We ran r²SCAN (CP2K, on a learned potential's structure, mesh ang: 28, transmission mesh ang: 130) on a Σ5(210) grain boundary in Cu, second form, with O in hole 1 and found that its specific resistance is 0.591 fΩ m².

We ran r²SCAN (our DFT code, on a learned potential's structure, transmission mesh ang: 130) on the Cu Σ3(111) GB with a vacancy at the tight site (4× supercell) and found that its specific resistance is 0.185 fΩ m².

We ran LDA (CP2K, on a learned potential's structure, grid ry: 600, mesh ang: 28, transmission mesh ang: 130) on the Ru (202̄3) grain boundary with O at interstitial site 1 and found that its specific resistance is 0.715 fΩ m².

When a Σ = 5 (210) CSL boundary in Cu with its spacious atomic site vacant and a substitutional sulfur impurity on its tight site is calculated with LDA (CP2K, on a learned potential's structure, mesh ang: 28, transmission mesh ang: 130), the specific resistance is 0.748 fΩ m².

When the C-doped Cu Σ13(320) GB (interstitial site 2) is calculated with LDA (SIESTA, on a learned potential's structure, single-ζ), the specific resistance is 0.633 fΩ m².

We ran LDA (CP2K, on a learned potential's structure) on the Ru (112̄2) GB + 2 C (interstitial, sites 1 and 2) and found that its specific resistance is 0.661 fΩ m².